r²SCAN+rVV10 predicts that the band of the symmetric C-H stretch of CH3 bonded to C (mixed with the antisymmetric C-H stretch of CH3 bonded to N; one mode per cell) at the reacting site before the step O-Hf(NEtMe)(OH)2* + H2O → O-Hf(OH)3* + HNEtMe (earlier: Hf(NEtMe)4 binds at O-H and loses NEtMe as HNEtMe, then H2O replaces the grafted group's NEtMe with OH, releasing HNEtMe (twice)) on α-cristobalite SiO2(101) with 4.9 single silanols per nm² (1.6 nm² cell) (remark: not checked against measurements) has a surface-normal component of the infrared intensity per cell of 5.4 km/mol.